First-principles data

Compound, Symmetry, System, Functional, Remark, Result, observed
Ag1 Au7 In2 Sb2, I4/mmm, "phosphorus atom occupying an antimony lattice site, site fraction 1/4", SOGGA11, -, density of states within about 0.4 eV of the Fermi level 0.376 states/eV per atom, -
In5S7, C2/m, "neutral S vacancy (site 1 of 4), 36-atom cell", r2SCAN meta-GGA, -, mean outward shift of the defect site's first shell of neighbours -0.259 Å; largest shift of a host atom 0.327 Å, -
CoAl, P3m1, "(11-20) surface, 5.3 Å film", HSE03, -, calculated band gap 0.0 eV, "bulk CoAl (Pm-3m): band gap 0 eV (metallic, no gap)"
Ga3 In1 P2 Sb2, C2, -, DFT (PBEsol), -, transverse speed of sound in a polycrystal 2.632 km/s; elastic Debye temperature 297.0 K, -
Ta5Cu, C2/m, "(110) surface, 6.4 Å film", SevenNet-l3i5 (machine-learned potential), -, surface energy 2.2 J/m², -
Ga6 P5 Sb1(010) surface, Cm, 5.9 Å slab, HISS, -, ionization energy 5.3 eV, -
Cr1 Cu1 In1 S4, Imma, "silver atom occupying a copper lattice site, site fraction 1/4", r2SCAN meta-GGA, -, substitution energy 0.5 eV, -
rocksaline MgMoN₂, -, "nickel atom occupying a molybdenum lattice site, site fraction 1/8", AK13, -, calculated gap between filled and empty levels 0.000 eV, -
Cd4 O7 Se1 Zn4, Cm, dopant pair: middle, r2SCAN+D3(BJ)-ATM, doubtful: it includes the strain energy of another functional's geometry, interaction energy of the pair (negative for attraction) -0.946 eV, -
Bi3 Pd3 Sb1, R3̄, -, vdW-DF-C09, -, density of states within about 0.4 eV of the Fermi level 0.470 states/eV per atom, -
Mg2 O3 V1, Immm, "nitrogen atom occupying an oxygen lattice site (site 2 of 2), site fraction 1/18", DFT (PBEsol), doubtful, net spin moment of the cell 0.001 μB; largest spin moment on one atom 2.046 μB, -
Se3 Y2, R3̄c, -, r2SCAN meta-GGA, -, hole mass (harmonic mean over directions) 0.506 m_e, -
F6 Ga1 Pd1(010) surface, P1̄, 11.2 Å slab, HSE06 hybrid DFT, -, density of states within about 0.2 eV of the Fermi level 0.446 states/eV per atom, -
LaLu2NbO7, Cmcm, -, SevenNet-0 (machine-learned potential), -, bulk modulus 132 GPa, -
Rb2GeF6, P-3m1, -, SevenNet-0 (machine-learned potential), -, shear modulus (Hill average) 8.72 GPa; Young's modulus (Hill average) 22.89 GPa; elastic constant C11 43.27 GPa; elastic constant C12 15.96 GPa; elastic constant C13 9.46 GPa; elastic constant C33 31.41 GPa, -
IrSn, P-3m1, -, r2SCAN+D3(BJ)-ATM, -, density of states within about 0.4 eV of the Fermi level 0.387 states/eV per atom, -